Calculated properties

Calculations on monoclinic CrTiCN [Cm] (under biaxial strain of +2.4% in the (001) plane, other dimensions fixed) with GGA-PBEsol yield a density of states within about 0.4 eV of the Fermi level of 0.365 states/eV per atom, a largest spin moment on one atom of 1.649 μB, an energy relative to the unstrained cell of 20.88 meV/atom and a mean in-plane stress, positive in tension of 15.05 GPa.
Calculations on rhombohedral Ta5NbN6 [R3] (under 12 GPa) with GGA-PBE yield a density of states within about 0.4 eV of the Fermi level of 0.239 states/eV per atom.
With GGA-PBEsol, we obtain for rhombohedral IrCoNi2Si8 [R3m] (under 6 GPa) a density of states within about 0.4 eV of the Fermi level of 0.209 states/eV per atom.
Calculations on trigonal GaSbBN3 [P3m1] (fixed GaAlBN3 cell) with LDA yield a density of states within about 0.4 eV of the Fermi level of 0.114 states/eV per atom.
Calculations on C36 Laves phase NbCo2 (under 5 GPa) with r²SCAN yield a density of states within about 0.4 eV of the Fermi level of 1.384 states/eV per atom.
Calculations on monoclinic SnGeGaSb3Te8 [Pm] with WC yield a density of states within about 0.4 eV of the Fermi level of 0.356 states/eV per atom.
Calculations on trigonal Ta4WN4Cl4 [P3m1] with rev-vdW-DF2 yield a density of states within about 0.4 eV of the Fermi level of 0.522 states/eV per atom.
Calculations on trigonal NbTi2Mo3N6 [P3m1] (under 5 GPa) with r²SCAN yield a density of states within about 0.4 eV of the Fermi level of 0.489 states/eV per atom.
With GGA-PBEsol, we obtain for tetragonal Sr2FeO3Cl [P4/nmm] (AFM stacking of FM (100) layers) (remark: doubtful) a density of states within about 0.4 eV of the Fermi level of 0.277 states/eV per atom.
With GGA-PBEsol, we obtain for rhombohedral TiB12C2 [R-3m] a density of states within about 0.4 eV of the Fermi level of 0.254 states/eV per atom.
Calculations on orthorhombic InCu3O2 [Pmma] (under 4 GPa) with r²SCAN yield a density of states within about 0.4 eV of the Fermi level of 0.129 states/eV per atom.
With SCAN, we obtain for WTi2VO8 [C222] (+1.2% uniaxial strain along [010]) a density of states within about 0.4 eV of the Fermi level of 0.351 states/eV per atom, a spin polarisation near the Fermi level of 60.09 % and a largest spin moment on one atom of 1.970 μB.
Calculations on monoclinic GaVTe4 [P2/m] with LDA yield a density of states within about 0.4 eV of the Fermi level of 0.663 states/eV per atom and a largest spin moment on one atom of 0.565 μB.
With GGA-PBE, we obtain for orthorhombic TiRu2IrO8 [Pmmm] a density of states within about 0.4 eV of the Fermi level of 0.550 states/eV per atom, a spin polarisation near the Fermi level of -2.67 % and a largest spin moment on one atom of 0.103 μB.
With LDA, we obtain for hexagonal Ir11Ni [P-6m2] (+1.2% [1-100] uniaxial strain) a density of states within about 0.4 eV of the Fermi level of 1.319 states/eV per atom.
With GGA-PBE, we obtain for tetragonal ordered Hf0.5Zr0.5N [P4/nmm] (under biaxial strain of -3.6% in the (110) plane, other dimensions fixed) (remark: doubtful) a density of states within about 0.4 eV of the Fermi level of 0.277 states/eV per atom.